r²SCAN+rVV10 gives the Im-3m Ta(110)/R-3m RbTmS2(10-14) interface a shortest interatomic distance across the interface of 2.57 Å and a potential step due to the interface dipole of 2.91 eV. r²SCAN with HSE06 band edges predicts that a film of RuTi on a-SiO2 (remark: a learned potential made the glass; doubtful) has a p-type SBH of 5.29 eV. r²SCAN+rVV10 with HSE06 band edges predicts that a Fm-3m Pt(110)/Cmc2_1 Bi2SiO5(110) stack (remark: this method failed a lab check: a barrier's change between two metals on one substrate) has an n-type SBH of 1.74 eV and a p-type SBH of 2.00 eV. r²SCAN+rVV10 with HSE06 band edges gives C2/c SrAl4O7(110) with a Fm-3m SrF2(111) overlayer, fit 2 a valence band offset ΔE_v (positive if lower in SrAl4O7) of -2.88 eV and a conduction band offset ΔE_c (positive if lower in SrAl4O7) of 0.601 eV. r²SCAN with HSE06 band edges predicts that a film of Hf3Ga on a-Al2O3 (remark: a learned potential made the glass; doubtful) has a p-type SBH of 4.64 eV. r²SCAN+rVV10 gives the C2/m NbSb2(001)/Pmc2_1 InGaN2(010) [wurtzite (10-10)] interface, fit 2 a shortest interatomic distance across the interface of 1.96 Å and a potential step due to the interface dipole of -0.493 eV. HSE06+SOC predicts that CdTe/CdS0.125Te0.875 on CdTe(110) has a conduction band offset ΔE_c (positive if lower in CdTe) of -0.242 eV, a valence band offset ΔE_v (positive if lower in CdS0.125Te0.875) of 0.0337 eV, a calculated E_g(CdTe) of 1.27 eV and a calculated E_g(CdS0.125Te0.875) of 1.06 eV. r²SCAN+rVV10 predicts that Fm-3m Pd(110) on F-43m ThNiSn(110) (remark: this method failed a lab check: work of separation) has a W_sep of 3.91 J/m².